crystal; symmetry; system; functional; result
Ir3Li; P4/mmm, #123; keeping the Ir3Zn lattice; SCAN; average band velocity magnitude at E_F 4.774 10⁵ m/s
CaPt3P; I4mm, #107; -; GGA-PBEsol; electron-phonon resistivity at 300 K 44 μΩ·cm